Simulation summary

PBEsol ΔSCF on r²SCAN geometries run on MgO (space group Fm-3m, #225), Ti_Mg-Na_Mg, charge +1, atom: Ti with 6 O at 1.93 to 2.04 Å, part of the defect (remark: such values missed their lab check, which had only other elements) finished: Ti 2p core-level shift with respect to Ti_Mg in the +2 charge state = -0.47 eV
harmonic transition-state theory on r²SCAN+rVV10//rev-vdW-DF2 run on the reaction RuO(CH2CHCHCH2)* → Ru(CH2CHCHCH2)* + O* on Ru(10-15) precovered with 8.9 O per nm², 1.35 nm² cell (remark: the same calculation in rev-vdW-DF2 missed its lab check on clean surfaces' barriers; the layer rearranges into a higher form than its reference, and a lower one may exist; the search may have missed a lower arrangement of the layer) finished: 200 °C forward rate constant, log10(k/s⁻¹) = -1.7, 300 °C forward rate constant, log10(k/s⁻¹) = 0.9, 400 °C forward rate constant, log10(k/s⁻¹) = 2.7, log10(k_rev/s⁻¹) at 300 °C, per site at unit coverages = 0.2
r²SCAN with a full core hole run on amorphous Ga-Zn oxide (Ga:Zn = 1:5), O atom (of a hydroxyl; neighbours Zn at 1.92 Å (which has 4 O), Zn at 1.95 Å (4 O); H at 0.991 Å; 0.99 Å from the defect) at interstitial H (charge +1; as a hydroxyl; nearest metals Zn at 2.5 Å, Zn at 2.5 Å, Zn at 2.6 Å, Zn at 2.8 Å and Zn at 2.9 Å) (remark: such values missed their lab check; a learned potential made the glass; includes a lasting rearrangement of the glass) finished: defect-induced shift of the same atom's O K-edge onset = 1.68 eV, change in oxygen K-edge X-ray absorption centroid energy from that of the same atom without the defect = 0.88 eV
HSE06 ΔSCF on r²SCAN+rVV10 geometries run on surface-hydroxylated (0001) α-Al₂O₃ (areal density of bridging OH = 15.3 nm⁻²), O atom (in C6H14O3V; bonded to C and V; accepting an H bond from O; one of 2 alike) of the adsorbed product of the step O-H* + VO(OiPr)3 → O-VO(OiPr)2* + iPrOH, coverage = 0.73/nm2 (remark: its lab check passed, but had no case like this; the product may have lower forms) finished: binding energy Eb of the oxygen 1s level with respect to the vacuum level of the surface without adsorbates (calibrated to one measured line) = 536.01 eV, O 1s core-level shift with respect to the substrate line = 1.85 eV
HSE06 hybrid DFT run on beta-Si3N4 (space group P63/m), Al on Si's site next to interstitial H, net spin 0 μB at charge 0 and 1 μB at charge -1, in a metastable form at charge -1 (remark: one charge is never the lowest (negative U); such values missed their lab check) finished: Franck–Condon relaxation energy in charge state 0 after a vertical transition from charge state -1 = 1.81 eV, Huang-Rhys parameter for charge state 0, from the relaxed geometry of charge state -1 = 29, effective phonon frequency ħΩ for charge state 0 in the 0/-1 configuration coordinate diagram = 58 meV, effective phonon frequency ħΩ for charge state -1 in the 0/-1 configuration coordinate diagram = 50 meV, emission FWHM at 0 K for hole capture in charge state -1 = 0.86 eV
ωB97M-V//ωB97X-D3(BJ) run on intermediate in the gas-phase exchange of ligands between RhCl(CO)₂ and GeH₄ to give RhH(CO)₂ and GeH₃Cl, 2S+1 = 1, sole reacting bonds present: Rh–Cl (reactant side), Rh–H (product side) (remark: not checked against measurements) finished: H_rel (298 K, separated reactants as zero) = -79.9 kJ mol⁻¹
r²SCAN on r²SCAN+rVV10 geometries run on bare W(110) slab, surface W atom (bonded to 10 W, and to Cl of the adsorbate; level with the adsorbate-free surface's top heavy atom; one of 7 alike) beside reacted WCl6 (split into Cl4W (on W) and 2 × Cl (on W)), coverage = 0.88/nm2 (remark: other products may be lower) finished: ground-state Bader charge of W = 0.18 e, Bader charge on core-ionised W, counting the hole's positive charge = -0.38 e, spread of initial-state W 4f7/2 binding-energy shifts over like sites (maximum minus minimum) = 0.16 eV
DFT (PBEsol) run on Pca2₁ HfO₂:C (1.56% anion-site substitution, 1.56% of O sites vacant for charge compensation), no applied stress, Hf₃₂CO₆₂ model cell, single-domain crystal, axis convention: 1 the longest axis, 3 parallel to P on the fluorite-referenced branch (remark: not checked against measurements) finished: elastic modulus C11 = 375 GPa, elastic modulus C22 = 407 GPa, elastic modulus C33 = 405 GPa, elastic modulus C23 = 137 GPa, elastic modulus C13 = 120 GPa, elastic modulus C12 = 149 GPa
r2SCAN meta-GGA run on non-crystalline Ga-Zn oxide of metal composition Ga:Zn = 1:2, O atom (bonded to 2 Ga and 1 Zn; 3.64 Å from the defect) at an O vacancy (charge 0; the missing O was bonded to 4 Zn; nearest metals Zn at 1.4 Å, Zn at 1.4 Å, Zn at 1.7 Å, Zn at 3.1 Å and Zn at 3.4 Å) (remark: such values missed their lab check; a learned potential made the glass; the sign means little, as η is near 1) finished: ¹⁷O quadrupolar coupling constant C_Q = -4.43 MHz, asymmetry parameter of the nuclear quadrupole interaction = 0.95
optB88-vdW//rev-vdW-DF2 run on H adatom on F-precovered, Si-terminated Mo₃Si(110) (17.7 F/nm²), 1.35 nm² of surface per periodic cell (remark: the same calculation in rev-vdW-DF2 missed its lab check on clean surfaces; the surface itself rearranges) finished: formation energy relative to H₂(g) = 0.11 eV, ΔE_ads relative to the clean surface (positive = weaker adsorption) = 0.14 eV
DLPNO-CCSD(T)/CBS//B3LYP-D4 plus ωB97M-V/SMD solvation run on hydrolytic cleavage of the Si-O bond in aqueous Si(CH₃)(OH)₂-OSiH₃ (a cluster representing a low-k OSG dielectric), 1 extra explicit H2O, pure water with no added etchant, direct, adduct-free (remark: this method missed its lab check) finished: ΔG‡ at 25 °C (maximum rise in G from the reactants or any prior minimum) = 137.3 kJ mol⁻¹, log₁₀(k_TST/s⁻¹) per bond (pure H₂O, 25 °C) = -11.3
HSE06 hybrid DFT run on Si₀.₇₅Ge₀.₂₅(001)/SiO₂ interface with Si₀.₇₅Ge₀.₂₅ pseudomorphically strained to Si, Si dangling bond (backed by two Si and one Ge, a model of the Pb1 centre) near the interface, 1.0 Å into the Si0.75Ge0.25 from interface 1, total charge 0, reaction: Si-Cl + H2O → Si-OH + HCl (remark: one path at one site in one model; not checked against measurements) finished: initial-state energy relative to the isolated neutral passivated site and gas-phase H₂O = -0.13 eV, transition-state energy relative to the isolated neutral passivated site and gas-phase H₂O = 1.11 eV, final-state energy EFS measured from the neutral passivated site and gas-phase H₂O at infinite separation = 0.44 eV
PW6B95-D3(BJ)//ωB97X-D3(BJ) run on gas-phase ligand-exchange reaction BBr₃ + GeH₄ → BHBr₂ + GeH₃Br (remark: not checked against measurements) finished: enthalpy of the singlet transition state relative to the separated reactants at 298 K = 79.2 kJ mol⁻¹
HSE06 hybrid DFT run on 3C-SiC (space group F-43m), Cu on Si's site, 3C polytype, charge -1, spin 1, about C3v symmetry, nucleus: Cu with 4 C at 1.99 to 2.02 Å, part of the defect and with the most spin (remark: transition-metal guests' couplings missed their lab check; much of the isotropic part may be the PAW potential's error; the orbital term is left out, and may be large) finished: Fermi contact contribution to the ⁶³Cu hyperfine coupling = -148 MHz
r²SCAN on HSE06 geometries run on tetragonal SrTiO₃ (space group I4/mcm, #140), Rh_Ti, charge 0, spin 1/2, about C1 symmetry, nucleus: O with 1 Rh at 1.94 Å, 1 Ti at 2.01 Å and 2 Sr at 2.64 to 2.66 Å, 1.94 Å from the atom with the most spin (remark: some of the distortion may be the host's own) finished: eQV_zz/h at the ¹⁷O nucleus = -5.23 MHz, Voronoi spin population of the atom = 0.098 electrons
rev-vdW-DF2 run on solid Mn(C4H11NO)(acac)2 (C4H11NO has SMILES CN(C)CCO), molecular crystal, space group P-1, 2 formula units per primitive cell (remark: this method missed its lab check on differences between like compounds; this functional's sublimation energies depend on the pseudopotentials) finished: static-lattice sublimation energy = 153.1 kJ mol⁻¹, solid-to-gas enthalpy change at 298 K = 149.4 kJ mol⁻¹, intermolecular cohesive energy (molecules fixed in their crystal conformation) = 185.1 kJ mol⁻¹, energy change on relaxing an isolated molecule from its crystal geometry = -32.0 kJ mol⁻¹
ωB97M-V//ωB97X-D3(BJ) run on gas-phase ligand-exchange reaction WOF₄ + In(CH₃)₃ → WO(CH₃)F₃ + In(CH₃)₂F (remark: not checked against measurements) finished: enthalpy of the singlet transition state for step 2 of 2 relative to the separated reactants at 298 K = 9.4 kJ mol⁻¹
DFT (PBEsol) run on low-cristobalite SiO₂(101) (single-silanol coverage: 4.9 nm⁻²), band of the bend of OH bonded to Si (mixed with the Si-O stretch of OH bonded to Si; motion of the slab's own bonds; the higher in wavenumber of 2 such; 2 modes per cell) at the reacting site before the step O-SiMe3* + SiCl4 → O-SiCl3* + SiMe3Cl (earlier: SiMe3(NMe2) binds at O-H and loses NMe2 as HNMe2), cell covering 1.6 square nanometres (remark: such values missed their lab check in r2SCAN+rVV10) finished: harmonic vibrational frequency (intensity-weighted average) = 978 cm^-1
DFT-LDA run on anatase-phase TiO₂ with 2 Gd substituted for Ti and 1 O atom removed in a cell of 16 formula units, lowest-energy config. found, stress σ = 0, s.g. P1, ideal anatase axes a ≤ b (remark: the same calculation in r2SCAN+rVV10 missed its lab check; the anatase cell is probably only metastable; the cell is polar, so this may be a frozen ferroelectric's response) finished: soft-mode share of the a-axis lattice permittivity = 0.24
ωB97M-V/SMD//B3LYP-D4 run on aqueous reaction Hf(OSiH₃)₂(OH)-OSiH₃ + HCl (Hf–O cleavage, Hf silicate cluster model), with 3 extra waters treated explicitly, 1 mol L⁻¹ preassembled etchant, metal first coordinates the incoming group (remark: this method missed its lab check; the metal has fewer neighbors than in many solids, so may react far more easily than its film; the metal may hold too few waters; ωB97M-V's barriers on metals are below measured ones; forms with a further bridge, which can be much lower, were left out) finished: ΔE‡_elec(gas) contribution to ΔG‡ (25 °C) = 51.6 kJ mol⁻¹, continuum solvation contribution to the Gibbs energy of activation at 25 °C = 1.4 kJ mol⁻¹, contribution of the zero-point energy change to the free energy of activation at 25 °C = 1.0 kJ mol⁻¹, thermal enthalpy term ΔH‡_therm of the Gibbs energy of activation at 25 °C = -2.4 kJ mol⁻¹, entropic component of the activation free energy (−TΔS, 25 °C) = 10.7 kJ mol⁻¹
DD-RSH-CAM run on hafnon (HfSiO₄), Pt_Hf finished: r_min(Pt–O), charge state q = -1 = 2.03 Å, off-centre displacement of the Pt atom at charge -1 = 0.42 Å, r_min(Pt–O), charge state q = -2 = 2.11 Å, off-centre displacement of the Pt atom at charge -2 = 0.00 Å, r_min(Pt–O), charge state q = -3 = 2.24 Å, off-centre displacement of the Pt atom at charge -3 = 0.01 Å
BEEF-vdW on rev-vdW-DF2 geometries run on adsorbate-free Pd(111) surface, ordered monolayer of the carboxylic acid C9H18O2 (R-COOH → RCOO* + ½ H2, R = octyl), packing density 5.09 molecules/nm², 1 per supercell (remark: this kind of calculation missed its lab check; r2SCAN+rVV10's magnetism here may be an artefact; such changes were mostly too negative) finished: work function shift ΔΦ on coating = -1.15 eV
r²SCAN-D4/SMD//B3LYP-D4 run on acidic Ge–O hydrolysis (cluster: Ge(OGeH₃)(OH)₂-OGeH₃, model for: GeO₂, etchant: aq. H₃O⁺), 3 additional explicit waters, etchant concentration 1 mol/L, associative mechanism, alternative to the lowest-energy path located (remark: this method missed its lab check; probably too high, as the hydronium must stay beside the bond) finished: ΔG‡ at 25 °C (maximum rise in G from the reactants or any prior minimum) = 43.5 kJ mol⁻¹
harmonic transition-state theory on RPBE//rev-vdW-DF2 run on reaction Pt(MeCp)(CH3)3* → Pt(MeCp)(CH3)2* + CH3* on Pt(111) (remark: only an estimate, as no saddle converged; the reactant is unbound in this method, so this means little) finished: 200 °C forward rate constant, log10(k/s⁻¹) = 8.4, 300 °C forward rate constant, log10(k/s⁻¹) = 9.1, 400 °C forward rate constant, log10(k/s⁻¹) = 9.5